Simulation summary

clean TiN (100) facet, reaction Mo(PhEt)2 → C16H19Mo* + H* (by C-H scission, on the surface's metal atoms; Mo(PhEt)2 = bis(ethylbenzene)molybdenum) at a full inhibitor layer of butylphosphonic acid (bound by BuPO3H2 → PC4H10O3* + ½ H2; 5.6 per nm²), less one molecule per cell,, 1.78 nm² periodic slab, gas held at 10 Pa by transition-state theory on r2SCAN+rVV10 (remark: not checked against measurements; from a constrained structure, not a true saddle; its electronic state is in doubt; with estimated vibrations) → Arrhenius activation energy of the reaction from the adsorbed state (250 °C) 3.11 eV, log10 of the prefactor of the reaction from the adsorbed state in s⁻¹ (250 °C) 12.8, log10 of the rate constant of the reaction from the adsorbed state in s⁻¹ (250 °C) -17.2
AlCl3 adsorbed on InP(100)-(2×2), ending in P dimers with one H each, not dissociated, surface concentration 0.72E14 cm-2 by RPBE-D3//r2SCAN+rVV10 (remark: not checked against measurements; counts from the monomer, though the vapour can be largely dimers) → adsorption energy (negative if bound) -1.69 eV
gaseous InBr3(PMe3)⁺, doublet, in loosely held pieces, cation of: tribromo(trimethylphosphine)indium by ωB97X-D3(BJ) → Hirshfeld charge on the In atom 0.59 e, least positive Hirshfeld charge on one Br atom -0.14 e, most positive Hirshfeld charge on one Br atom -0.10 e, Hirshfeld spin population on the In atom 0.01, lowest Hirshfeld spin population on one Br atom 0.00, highest Hirshfeld spin population on one Br atom 0.14
anatase TiO2 [I41/amd], Al on Ti's site next to a vacancy of O, in its lowest form at each charge by hybrid DFT (HSE06) (remark: it may have changed its form; not checked against measurements) → change in formation energy at -2% biaxial strain in the (001) plane (charge +1, Fermi level at the valence band top) -111 meV
amorphous Ga2O3, Ga atom (bonded to 6 O; 2.65 Å from the defect) at interstitial H (charge +1; as a hydroxyl; nearest metals Ga at 2.3 Å, Ga at 2.6 Å, Ga at 2.7 Å, Ga at 2.8 Å and Ga at 2.9 Å) by DFT (r2SCAN) (remark: such values missed their lab check; a learned potential made the glass; includes a lasting rearrangement of the glass) → quadrupole coupling C_Q of ⁷¹Ga 10.2 MHz, field-gradient asymmetry η 0.60
Cu in place of Ru at the RuAl(110) / TiN(111) (N-terminated) coincidence interface, one solute per 1.64 nm² of interface, lattice-matched at 13:21 surface cells with a 11.3° twist, mismatch strain of 1.7% and -1.2% taken up by TiN by RPBE (remark: not checked against measurements; an idealized interface, with no sites tried inside the TiN) → segregation energy from a substitutional site in bulk RuAl (negative if bound) (most stable site) -0.40 eV
CoAl [Pm-3m], isolated 2.96 nm thick (100) slab, 21 atomic layers, symmetric Al termination by DFT (PBEsol) (remark: this method missed its lab check on elements' work functions) → work function 3.75 eV
GaS monolayer on a polar CuInP2S6 monolayer, √3×√3/1×1 supercell, twist angle 30°, polar layer strained to match, its polarization pointing away from GaS, which is on its Cu-free side by rev-vdW-DF2 (remark: not checked against measurements) → theoretical band gap 1.2 eV
a-Si3N4 with an areal density of 4.3 per nm² for NH2 and 4.3 per nm² for NH, reaction N-H* + HfCp(NMe2)3 → N-Hf(C5H5)(NMe2)2* + HNMe2 (HfCp(NMe2)3 = (cyclopentadienyl)tris(dimethylamido)hafnium) at a full inhibitor layer of trichloro(propyl)silane (bound by Si(nPr)Cl3 + H* → SiC3H7Cl2* + HCl; 2.6 per nm²), less one molecule per cell,, 1.16 nm² surface unit cell by r2SCAN+rVV10 (remark: one patch of a glass that a learned potential made; the slab has a lower form) → reacting H-N distance at the transition state (shorter of two) 1.04 Å, reacting H-N distance at the transition state (longer of two) 1.78 Å, reacting Hf-N distance at the transition state (shorter of two) 2.32 Å, reacting Hf-N distance at the transition state (longer of two) 2.80 Å
amorphous In-Zn oxide (In:Zn = 1:3), O atom (bonded to 4 Zn at 1.97 to 2.09 Å), defect-free, quenched sample 4 by r2SCAN with semicore states (remark: such values missed their lab check; a learned potential made the glass) → quadrupole coupling C_Q of ¹⁷O -2.17 MHz
monoclinic HfO2(-111) hydroxylated to 2.3 bridged and 2.3 terminal OH groups/nm², B atom (bonded to 4 H and B; one of 2 alike) of intact adsorbed B2H6, coverage 0.76 × 10¹⁴ cm⁻² by r2SCAN ΔSCF on r2SCAN+rVV10 geometries (remark: not checked against measurements; at best metastable, as a reacted form is lower) → core-level B 1s binding-energy shift (relative to B bonded to 4 H and B in gaseous B2H6) -1.23 eV, initial-state part of the B 1s shift (relative to B bonded to 4 H and B in gaseous B2H6) 0.14 eV, final-state (screening) part of the B 1s shift (relative to B bonded to 4 H and B in gaseous B2H6) -1.37 eV
CH2N_ad → HCN_ad + H_ad on TiSi2(021) (C49 phase, Si termination, axes b > c > a) by rev-vdW-DF2 → C-H distance in the transition state (breaking bond) 1.67 Å, magnitude of the transition state's imaginary frequency (rigid slab) 831 cm-1, net Bader charge on the adsorbate in the transition state -2.10 e, zero-point correction to the forward barrier -0.15 eV
the gas-phase dissociation NbFCl3⁻ → NbFCl2⁻ + Cl by ωB97M-V//ωB97X-D3(BJ) (remark: not checked against measurements) → dissociation energy at 0 K 4.68 eV
interstitial H in amorphous In-Ga-Zn oxide (In:Ga:Zn = 1:3:6), mean over O sites bonded to 3 Ga by DFT (r2SCAN) (remark: a learned potential made the glass; not checked against measurements) → energy relative to the average O site (charge +1) 0.38 eV
Ge, Zn interstitial, with 1 × 10²⁰ cm⁻³ of charge-neutral defects by HSE06 (partly with r2SCAN force constants) + T-matrix and Boltzmann transport (remark: the same calculation in r2SCAN missed its lab check; from a small supercell, whose images affect the defect strongly) → reduction of the lattice thermal conductivity at 300 K 39 %, added thermal resistivity at 300 K 9.6 m K/kW
H-terminated Si(111) (initially one H per surface Si) with 0.9 H atoms per nm² replaced by Cl, recoil ejection of SiCl from the surface, 9.622 eV of recoil energy imparted along the outward normal to the entire SiCl moiety, attached via 3 Si–Si bonds with its Si lying 2.09 Å beneath the topmost atom, 1.15 nm² simulation cell, 0 K, single run by r2SCAN molecular dynamics → gain in potential energy (at 9.68 fs) 0.90 eV, gain in potential energy (at 20.16 fs) 2.75 eV, gain in potential energy (at 33.89 fs) 4.81 eV, gain in potential energy (at 49.26 fs) 6.12 eV, gain in potential energy (at 69.06 fs) 7.26 eV, gain in potential energy (at 93.26 fs) 8.01 eV
perovskite AgTaO3, stress-free, space group R-3c, pseudocubic axes a ≤ b ≤ c by DFT (LDA) (remark: not checked against measurements) → mean bond angle at the anions that join octahedra 156.4 degrees, largest deviation of a cell angle from 90° 1.3 degrees
aqueous oxidation of the Si-C bond of Si(OH)3-CH3 (a cluster model of a low-k organosilicate) by H2O2 with F⁻, 3 extra explicit H2O, preassociated etchant at 1 mol/L, multistep oxidation by PBE0-D3(BJ)/SMD//B3LYP-D4 (remark: this method missed its lab check; the change with temperature is unreliable) → log10 of the Eyring rate per bond in s⁻¹ (80 °C, 1 mol/L of preassociated etchant) -10.0
model Ru native oxide: disordered RuO2 overlayer on Ru(0001), 3.8 OH per nm², reaction O-H* + HfCl4 → O-HfCl3* + HCl at a full inhibitor layer of acetylacetone (enol) (bound by Hacac + OH* → C5H7O2* + H2O; 2.5 per nm²), less one molecule per cell,, 1.57 nm² surface unit cell by optB88-vdW//r2SCAN+rVV10 (remark: not checked against measurements; its electronic state is in doubt; one patch of a glass that a learned potential made) → reaction energy (from the separated reactants to the separated products) -1.60 eV
an isolated pair of neutral Ni and Cu atoms, lowest electronic state found, spin-unrestricted by scalar-relativistic r2SCAN → net number of unpaired spins (0.25 Å apart) 3, net number of unpaired spins (0.3 Å apart) 1, net number of unpaired spins (0.35 Å apart) 1, net number of unpaired spins (0.4 Å apart) 1, net number of unpaired spins (0.45 Å apart) 1, net number of unpaired spins (0.5 Å apart) 1
•Ga≡N3 defect near the interface of SiO2 on polar-face Al0.25Ga0.75N, 0.6 Å into the Al0.25Ga0.75N from interface 1, the metal face, (0001), of Al0.25Ga0.75N against SiO2, total charge 0, reaction: Ga• + H2 → Ga-H + H by LC-ωPBE (remark: one path at one site in one model; the H2 is bound to the site; the released atom ends up bonded, not free; not checked against measurements) → forward barrier 1.02 eV, reverse barrier 1.01 eV, reaction energy (final less initial state) 0.01 eV
underdense amorphous InGaZnO4 of density 5.53 g/cm³, In atom (neighbours O at 2.05, 2.11, 2.16, 2.20, 2.23 and 2.37 Å; nearest metal Zn at 2.97 Å), defect-free, melt-quenched sample 7 by LAK ΔSCF on r2SCAN geometries (remark: not checked against measurements; a learned potential made the glass) → core-level In 3d binding-energy shift (relative to its element's mean in the defect-free film) -0.08 eV
O on N's site in a stack of monoclinic HfO2(010) between TiN(001) electrodes with 3.7 more O per nm², in the interfacial atomic layer of the electrode at interface 1, 5 Ti nearest neighbours, areal density 9.4×10¹³ cm⁻² by DFT (r2SCAN) (remark: one site in one model; not checked against measurements) → formation energy at the electrode's Fermi level (against O2 molecules and N2 molecules) -2.37 eV
gaseous SeS2, name: selenium disulfide by PBE0-D3(BJ)//ωB97X-D3(BJ) (remark: this method's mean absolute error is over its lab check's limit) → adiabatic electron affinity 2.66 eV
Mo in place of Nb at the 180° domain wall on (11-20) in R3c LiNbO3, the Y wall, charge +1, defect at (0, 0, 0) of the non-polar parent's rhombohedral cell, one defect per 82 Å² of wall by LDA on r2SCAN+rVV10 geometries (remark: not checked against measurements; uncorrected for its images' field, which can attract the wall) → barrier for the wall to step through the defect (easier direction) 0.204 eV, barrier for the wall to step through the defect (harder direction) 0.205 eV, highest overall climb for the wall to pass the defect (easier direction) 0.235 eV, highest overall climb for the wall to pass the defect (harder direction) 0.237 eV
the gas-phase dissociative ionization e⁻ + TiCl3(NC4H8) → TiCl2(NC4H8)⁺ + Cl + 2 e⁻, ligand: pyrrolidino by PBE0-D3(BJ)//ωB97X-D3(BJ) (remark: not checked against measurements) → thermochemical threshold energy at 0 K 11.54 eV
an isolated pair of neutral K and Y atoms, lowest electronic state found, head-on collision, by centre-of-mass energy by scalar-relativistic PBE0 (remark: not checked against measurements) → distance of closest approach (at 1000 eV) 0.553 Å, distance of closest approach (at 3000 eV) 0.3792 Å
amorphous GaZnO_x (Ga/Zn = 5/1), H atom (of a hydroxyl; nearest O at 0.974 and 2.14 Å; its O has Ga at 1.96 Å (which has 5 O), Ga at 2.02 Å (5 O), Ga at 2.30 Å (5 O)) at interstitial H (charge -1; as a hydroxyl; nearest metals Ga at 2.5 Å, Ga at 2.6 Å, Ga at 2.6 Å, Ga at 2.7 Å and Ga at 2.8 Å) by HSE06 on r2SCAN geometries (remark: such values missed their lab check, which had only other elements; a learned potential made the glass; metals trap two of the electrons, and in HSE06 such forms are almost never as stable as charge +1) → quadrupole coupling C_Q of ²H 0.268 MHz, field-gradient asymmetry η 0.02
gaseous GeMe3(SiH3), name: trimethyl(silyl)germane by binary-encounter-Bethe (BEB) theory on Hartree-Fock orbitals with an ωB97M-V threshold (remark: not checked against measurements) → total electron-impact ionization cross section at 70 eV 16.7 Å², total electron-impact ionization cross section at 100 eV 15.8 Å², total electron-impact ionization cross section at 200 eV 12.0 Å², total electron-impact ionization cross section at 500 eV 6.82 Å², total electron-impact ionization cross section at 1000 eV 4.08 Å²
Si2N2O [Cmc2_1], complex formed by a H interstitial and an O vacancy, ground-state configuration in each charge state by hybrid DFT (HSE06) (remark: the supercell may bias an open shell's anisotropy; not checked against measurements) → lowest principal value of the elastic dipole (positive if it expands the crystal) (charge -2, Fermi level at the valence band top) -6.5 eV, middle principal value of the elastic dipole (positive if it expands the crystal) (charge -2, Fermi level at the valence band top) 2.0 eV, highest principal value of the elastic dipole (positive if it expands the crystal) (charge -2, Fermi level at the valence band top) 5.9 eV
reaction SnCl3(OH)(g) + e⁻ → SnCl3(g) + OH⁻(g) by CCSD(T)//ωB97X-D3(BJ) (remark: not checked against measurements) → thermochemical threshold energy at 0 K 1.94 eV
zinc-blende BP [F-43m], Hf on B's site, charge +1, Hf relaxed off the site, no free-carrier scattering, 1e20 defects/cm³ by r2SCAN + T-matrix and Boltzmann transport (remark: this method missed its lab check on dopants that give free carriers) → lattice thermal conductivity at 300 K (with only the defect's mass change) 124 W/(m K), lattice thermal conductivity at 300 K (with only the defect's force-constant change) 183 W/(m K)